We ran r2SCAN on Sr3In2Sn3 [Cmcm] and found that its real relative permittivity (n² − k²) at 633 nm is 9.9 and its imaginary dielectric function ε_2(633 nm) is 25.
We ran r2SCAN on Zr5Bi3S [P6_3/mcm] and found that its bulk modulus B_0 is 110 GPa.
We ran r2SCAN on BaSrSi4 [Pnma] and found that its pressure derivative of the band gap is -102 meV/GPa, its calculated band gap volume deformation potential is 2.97 eV, its calculated V(∂E_g^dir/∂V) is 1.75 eV and its inverse volume compressibility is 29.0 GPa.
We ran r²SCAN+U shifted to the HSE06 gap on CrSiO3 [C2/c] and found that its long-wavelength index of refraction is 1.74, its electronic contribution to the dielectric constant is 3.01, its index of refraction n for 589 nm light is 1.76, its birefringence in the long-wavelength limit is 0.054, its birefringence value (Δn) at λ = 589 nm is 0.054 and its photon energy at which the direct absorption coefficient reaches 1 μm⁻¹ is 2.73 eV.
When Ti4Pd [I4/mmm] is calculated with r2SCAN, the PDOS(E_F) of titanium 3d orbitals per eV per atom of Ti is 0.87 and the PDOS(E_F) of palladium 4d orbitals per eV per atom of Pd is 0.15.
We ran r2SCAN on Sr2Zn3InGe4 [P-4m2] and found that its elastic stiffness C11 is 84.1 GPa, its elastic stiffness C12 is 64.4 GPa, its elastic stiffness C13 is 30.3 GPa, its elastic stiffness C33 is 126 GPa, its elastic stiffness C44 is 38.5 GPa and its elastic stiffness C66 is 25.6 GPa.
When TlPdInCl6 [P312] is calculated with r²SCAN+rVV10, the conduction-band density-of-states effective mass is 7.3 m0, the effective conduction band density of states (300 K) is 4.9e+20 cm⁻³, the energy difference from the first conduction band to the next with the same spin is 0.01 eV, the m_h* is 3.7 m0, the valence-band density-of-states effective mass is 4.6 m0 and the effective density of states at the valence band edge at 300 K is 2.5e+20 cm⁻³.
We ran r2SCAN on AgAu6Ge [P4/mmm] and found that its real relative permittivity (n² − k²) at 633 nm is -13 and its imaginary dielectric function ε_2(633 nm) is 14.
We ran r2SCAN on Zr4AuN2 [Cmcm] and found that its absorption cross section per unit volume of a small sphere in water from 400 to 700 nm is 17 μm²/μm³ and its absorption cross section per unit volume of a small sphere in water from 700 to 1350 nm is 5.3 μm²/μm³.
When Cs2Ag2PaTe4 [C222] is calculated with r²SCAN+rVV10, the distance between the nearest silver and tellurium atoms is 2.87 Å, the distance between the nearest protactinium and tellurium atoms is 2.92 Å and the distance between the nearest cesium and tellurium atoms is 3.93 Å.
We ran r2SCAN on LaCe2Cu4Si4 [Immm] and found that its net magnetization is 0.00 μB/atom.
We ran r2SCAN on BaNi6Ga4 [P-6m2] and found that its ΔE_f is -0.23 eV per atom.
When HfFeCo2 [R-3m] is calculated with r²SCAN + spin-orbit coupling, the net spin magnetization is 1.01 T.
We ran r²SCAN+rVV10 on CaBi [P63/mmc] and found that its G is 18.9 GPa, its E is 48.5 GPa, its Poisson's ratio (μ) is 0.29, its ρ is 6.04 g cm⁻³, its inverse volume compressibility is 37.8 GPa and its universal anisotropy index A^U is 0.64.
When Mn2Rh5CuB2 [P4/mbm] is calculated with r2SCAN, the electronic density of states at the Fermi level N(E_F) is 0.41 per eV per atom.
When Ba2MnZrSe5 [Cmc2_1] is calculated with r²SCAN+rVV10, the ΔE_f is -1.81 eV per atom.
When Y4Au2Zn [R-3m] is calculated with r2SCAN, the Drude plasma energy ħΩ_p is 2.19 eV, the root-mean-square Fermi velocity is 2.88 ×10⁵ m/s, the ρ_0λ product is 31.5 ×10⁻¹⁶ Ω m², the ω_p,min is 2.03 eV, the maximum plasma frequency is 2.26 eV and the ρ_0λ along the best axis is 29.5 ×10⁻¹⁶ Ω m².
When Ag2HgGeSe4 [I-42m] is calculated with r²SCAN+rVV10, the PDOS(E_F) of silver 4d orbitals per eV per atom of Ag is 0.003, the PDOS(E_F) of mercury 5d orbitals per eV per atom of Hg is 0.00, the PDOS(E_F) of germanium 4s orbitals per eV per atom of Ge is 0.00, the PDOS(E_F) of germanium 4p orbitals per eV per atom of Ge is 0.00 and the PDOS(E_F) of selenium 4p orbitals per eV per atom of Se is 0.005.
When TaNb4Rh5 [P4/mmm] is calculated with r2SCAN, the PDOS(E_F) of tantalum 5d orbitals per eV per atom of Ta is 0.92, the PDOS(E_F) of niobium 4d orbitals per eV per atom of Nb is 0.96 and the PDOS(E_F) of rhodium 4d orbitals per eV per atom of Rh is 0.42.
We ran r²SCAN+rVV10 on Fr2ZnSe2 [Ibam] and found that its mean Bader atomic volume of francium is 44.1 Å³, its mean Bader atomic volume of zinc is 13.9 Å³ and its mean Bader atomic volume of selenium is 39.7 Å³.
When BaSr4InAl5 [P-6m2] is calculated with r2SCAN, the ΔE_f is -0.33 eV per atom.
When LiInTeS [Cc] is calculated with r²SCAN+rVV10, the distance between the nearest lithium and sulfur atoms is 2.42 Å, the distance between the nearest indium and sulfur atoms is 2.50 Å and the distance between the nearest lithium and tellurium atoms is 2.75 Å.
When tetragonal potassium hexabromotellurate is calculated with r²SCAN+rVV10 shifted to the HSE06 gap, the index of refraction at 589 nm for light polarized perpendicular to the c-axis is 2.43 and the c-axis refractive index at 589 nm is 2.41.
We ran HSE06 on CsNaThF6 [P-3] and found that its calculated electronic band gap is 8.95 eV.